HSE06 predicts that the Ge_Zn defect in MgZn3Se4 in P-43m, no. 215 (an ordered alloy) (remark: a charge may not be stable) has a ZPL (h⁺ capture at q = 0) of 1.39 eV, a Franck–Condon shift for hole capture at charge 0 of 0.43 eV, a mean phonon energy ħω for hole capture at q = 0 of 22 meV, a HR factor S, lower limit (h⁺ capture, charge state 0) of 19.3, a classical hole capture barrier (q = 0) of 0.54 eV and a luminescence band maximum for radiative capture of a hole by the defect with charge 0 of 0.96 eV.

PBEsol on HSE06 geometries predicts that Mg on Al's site next to a vacancy of Al in wurtzite AlN in P63mc (charge -1, spin 3/2, about Cs symmetry, nucleus: N with 3 Al at 1.84 Å, 3.23 Å from the atom with the most spin) has an isotropic hyperfine parameter A_iso of ¹⁴N of 7.53 MHz, a dipolar hyperfine coupling T of ¹⁴N (A∥ = A_iso + 2T) of 6.17 MHz, a ¹⁴N quadrupole coupling constant e²qQ/h of 2.51 MHz and a Voronoi atomic spin population ρ of 0.420 electrons.

r2SCAN+rVV10//rev-vdW-DF2 predicts that the reaction SiH2I2* → SiHI2* + H* on Si-terminated MnP-type RhSi(011) (axes b < a < c) precovered with 4.4 PF3 per nm² (1.58 nm² cell) (remark: the same calculation in rev-vdW-DF2 missed its lab check on clean surfaces' barriers) has an energy barrier for the surface reaction from the adsorbed initial state of 0.63 eV, an activation barrier for the back reaction starting from separately adsorbed products of 1.06 eV and an E_TS − E(gas-phase reactant) of 0.20 eV.

r2SCAN predicts that the N_O defect near the interface of SiO2 with the polar faces of Al0.25Ga0.75N (5.5 Å into the amorphous SiO2 from interface 2, the N face, (000-1), of Al0.25Ga0.75N against SiO2, at a site bonded to 2 Si, Fermi level at the VBM of Al0.25Ga0.75N, against N2 molecules and O2 molecules) (remark: one site in one model; its depth differs with its charge; not checked against measurements) has an E^f (q = -1) of 7.51 eV.

optB88-vdW//rev-vdW-DF2 gives dissociation of adsorbed Si2Cl6 into SiCl2SiCl3* and Cl* on Si-terminated CoSi2(111) bearing 5.4 CH2CHCH2 per nm² (1.12 nm² cell) (remark: the same calculation in rev-vdW-DF2 missed its lab check on clean surfaces' barriers; the barrier may be too high, as the path starts above the reactants' lowest state; the surface itself rearranges; the layer rearranges into a higher form than its reference, and a lower one may exist; the barrier may be too low, as DFT didn't follow the whole path) an E_TS − E(gas-phase reactant) of 0.41 eV.

HSE06 ΔSCF on r2SCAN geometries predicts that an O atom (neighbours Ga at 1.79 Å (which has 4 O), Zn at 1.94 Å (4 O), In at 2.23 Å (4 O); 3.48 Å from the defect) at an O vacancy holding one H (charge -1; as H on metal; the missing O was bonded to 2 In, 1 Ga and 1 Zn; nearest metals Ga at 1.8 Å, In at 2.1 Å, In at 2.2 Å, Zn at 2.2 Å and In at 3.5 Å) in amorphous In-Ga-Zn oxide (In:Ga:Zn = 5:1:3) (remark: not checked against measurements; a learned potential made the glass; it may ionize in a larger cell; metals trap two of the electrons, and in HSE06 such forms are almost never as stable as charge +1; without the cell's charged background, about 0.2 eV higher per unit of positive charge) has a XPS chemical shift ΔE_b of the O 1s level relative to its mean in the defect-free film of -0.39 eV.

PBEsol gives a nearest-neighbor C_Ge–V_Ge pair in germanium (Ge) (at the measured lattice, charge -3, C3v symmetry, local vibrational mode: the only one, 2-fold degenerate) a harmonic vibrational frequency (64-site supercell, single k-point) of 640 cm^-1.

binary-encounter-Bethe (BEB) theory on Hartree-Fock orbitals with an ωB97M-V threshold predicts that gaseous Se(CF3)2 (name: bis(trifluoromethyl)selenium) (remark: this method missed its lab check) has a total electron ionization (EI) cross-section maximum of 11.2 Å².

HSE06 on r2SCAN geometries predicts that a Ga atom (bonded to 4 O; 3.46 Å from the defect) at interstitial H (charge -1; as H on metal; nearest metals Ga at 1.5 Å, In at 2.3 Å, Ga at 2.3 Å, Ga at 3.5 Å and Ga at 3.5 Å) in amorphous In-Ga oxide (In:Ga = 1:5) (remark: such values missed their lab check; a learned potential made the glass; usually not the lowest form at this charge; includes a lasting rearrangement of the glass) has a nuclear quadrupole coupling constant C_Q of ⁷¹Ga of 18.5 MHz.

rev-vdW-DF2 gives the reaction Rh(EtCp)(chd)* → Rh(cyclo[CH2CHCHCHCHCH])(EtCp)* + H* on Rh(211) precovered with 7.9 O per nm² (1.78 nm² cell, chd: 1,3-cyclohexadiene) (remark: the layer rearranges into a higher form than its reference, and a lower one may exist) a d_TS(C-H), breaking bond of 1.69 angstrom, an absolute value of the transition-state imaginary frequency, frozen slab of 684 cm^-1, a q_Bader(ads) at the TS of 0.67 e and an E_ZPE(TS) − E_ZPE(IS) of -0.15 eV.

r2SCAN+rVV10//rev-vdW-DF2 predicts that ZrSi2(s) formation via ZrCl4(g) + 4 SiH4(g) → ZrSi2(s) + 2 SiCl2(g) + 8 H2(g) (remark: this method missed its lab check, putting depositions too far uphill) has an electronic energy of reaction of 3.57 eV, a reaction free energy ΔG(T = 200 °C, p_i = 1 bar for each gas) of 0.55 eV, a reaction free energy ΔG(T = 300 °C, p_i = 1 bar for each gas) of -0.02 eV and a reaction free energy ΔG(T = 400 °C, p_i = 1 bar for each gas) of -0.60 eV.

ωB97M-V//ωB97X-D3(BJ) predicts that MoO2Br2 + In(CH3)3 → MoO2(CH3)Br + In(CH3)2Br (gas-phase ligand exchange) (remark: not checked against measurements) has a ΔH of reaction at 298 K of -56.4 kJ/mol, a reaction Gibbs energy Δ_rG at 100 °C and 1 bar of -56.5 kJ/mol, a reaction Gibbs energy Δ_rG at 200 °C and 1 bar of -56.9 kJ/mol, a reaction Gibbs energy Δ_rG at 300 °C and 1 bar of -57.4 kJ/mol and a reaction Gibbs energy Δ_rG at 400 °C and 1 bar of -57.9 kJ/mol.

r2SCAN with a full core hole predicts that an O atom (neighbours Ga at 1.84 Å (which has 4 O), Ga at 1.85 Å (4 O), Ga at 2.01 Å (5 O)) in a-GaZnO (Ga:Zn = 1:1) (defect-free, quenched sample 2, 1 eV broadening, energy scale calibrated to ZnO's measured peak) (remark: not checked against measurements; a learned potential made the glass) has a σ_peak of the O K-edge absorption (single peak) of 1.41 Mb.

PBEsol gives the band of the symmetric C-H stretch of CH3 bonded to N (2 modes per cell) at the reacting site before the step O-H* + O-SiMe2(NMe2)* → (O)2SiMe2* + HNMe2 (earlier: SiMe2(NMe2)2 binds at O-H and loses NMe2 as HNMe2) on amorphous InGaZnO4 slab bearing 6.9 OH per square nanometer of surface (1.2 nm² cell) (remark: not checked against measurements; one small patch, and a learned potential made the glass; rough, from few k-points) a total in-plane IR intensity per cell (both components added) of 64 km/mol.

HSE06 (partly with r2SCAN force constants) + T-matrix and Boltzmann transport gives the Ba_C defect in carbon (C) in Fd-3m, no. 227 (charge -2, no free-carrier scattering, 1e20 defects/cm³) (remark: the same calculation in r2SCAN missed its lab check on dopants that give free carriers; from a small supercell, whose images affect the defect strongly) a κ_lat(200 K) of 534 W/(m·K), a κ_lat(400 K) of 400 W/(m·K) and a κ_lat(600 K) of 369 W/(m·K).

rev-vdW-DF2//r2SCAN+rVV10 gives SiH(NMe2)3 adsorbed on fluorinated rutile TiO2(110), with 5.2 terminal F and 5.2 bridging F per nm² (coverage 0.87 per nm², reacted: SiC6H19N3F (with F from the surface, unbound), 1 Si-H bond opened and 1 N-H bond formed) (remark: not checked against measurements; electrons probably enter the slab's conduction band, so it's sensitive to the cell and method; depends on the slab's thickness; the surface is metastable, as it has a lower form; other products may be lower) a reactive adsorption energy E_ads vs. gas-phase adsorbate (more negative = stronger binding) of -3.17 eV.

r2SCAN on HSE06 geometries predicts that a nearest-neighbor Si_Hf–Ti_Hf pair in monoclinic hafnium(IV) oxide in P21/c, no. 14 (charge -1, spin 1/2, about C1 symmetry, nucleus: Si with 4 O at 1.65 to 1.73 Å and 1 Ti at 2.83 Å, part of the defect, 2.83 Å from the atom with the most spin) has a Voronoi atomic spin population ρ of 0.002 electrons.

HISS predicts that H_i near the Al2O3/InP(001) interface with In termination (9.1 Å into the InP from interface 1, the upper cation-terminated (001) face of InP against Al2O3, bonded to 1 P at charge +1, bonded to 1 In at charge -1, Fermi level at the VBM of InP, against H2 molecules) (remark: one site in one model; not checked against measurements) has an E^f (q = +1) of -0.03 eV and an E^f (q = 0) of 1.80 eV.

HSE06 on r2SCAN+rVV10 geometries predicts that Hf0.5Zr0.5O2 + 6.25 at.% Ba (cation basis), orthorhombic Pbca, antipolar, with 3.12% of O sites empty to balance the dopant charge (clamped to the polar phase's (111) plane at 0% biaxial strain, in its own lowest orientation, one quasi-random Hf15Zr15Ba2O62 cell) (remark: not checked against measurements) has a relative energy with respect to the ferroelectric Pca2_1 film of -21.1 meV per formula unit.

HISS predicts that interstitial Ga near the interface of amorphous Al2O3 on amorphous InGaZn4O7 (4.6 Å into the amorphous Al2O3 from interface 2, bonded to 4 O at charge +3, bonded to 1 O at charge +1, Fermi level at the VBM of amorphous InGaZn4O7, against α-Ga) (remark: one site in one model; includes a wider rearrangement of the stack; the defect moves or rebonds away from this site; not converged with the cell's size; its depth differs with its charge; a hybrid's energy for a metal is a doubtful reference; not checked against measurements) has an E^f (q = +3) of -10.46 eV.

TASK on r2SCAN geometries gives Zn2SnO4 (P4122) with Sb on 12.5% of the Zn sites (3.1×10²¹ cm⁻³) (periodic array of neutral dopants, site beside 4 O, at the undoped r2SCAN lattice, site symmetry 2, no spin-orbit coupling) (remark: not checked against measurements; one dopant per cell can't show mixed charge states) a free-electron-to-donor ratio n/N_D of 1.

B3LYP-D4/C-PCM gives the fourth intermediate in the aqueous cleavage of the Si-N bond of Si(NHSiH3)F2-NHSiH3 (a cluster model of silicon nitride) by HF with HCl (3 further explicit waters, etchant at 1 mol/L, its parts already together, associative path; at this point: adduct) an interatomic distance r(Si-N) for the bond to the departing group of 1.933 angstrom, a d(Si–O) of the new bond of 1.824 angstrom and a new bond–leaving group bond angle of 88 deg.

r2SCAN+rVV10 predicts that initially bare GaN(10-10), after replacing 2 N by 3 O at 4.1 places per nm² (0.99 nm² cell) has a mean atoms-in-molecules (AIM) charge by Bader partitioning for added O with Ga coordination number 3 of -1.33 e and an average O–Ga bond length of added O bonded to 3 Ga of 1.898 angstrom.

rev-vdW-DF2 predicts that the reaction Si2H6* → SiH3SiH2* + H* on Si-terminated tetragonal MoSi2(112) precovered with 3.6 (Cp) per nm² (1.65 nm² cell) (remark: this method missed its lab check on clean surfaces' barriers; the layer rearranges into a higher form than its reference, and a lower one may exist; the search may have missed a lower arrangement of the layer; the clean surface's cell may differ in width; it binds differently on the clean surface) has a difference in gas-referenced transition-state energy between the covered and clean surfaces (covered − clean) of 0.79 eV.